Calculated properties

According to r²SCAN, Hf substituting for Mo in gamma-MoC [P-6m2] (1 in 18) has a DOS within ~0.4 eV of E_F of 0.283 states/eV per atom. According to GGA-PBEsol, Cu3 Mg2 P1 [#194] has a DOS within ~0.4 eV of E_F of 0.221 states/eV per atom, a G_VRH of 56.90 GPa, a Hill Young's modulus E_H of 145.0 GPa, a c11 of 181.1 GPa, a c12 of 77.22 GPa and a c13 of 57.50 GPa.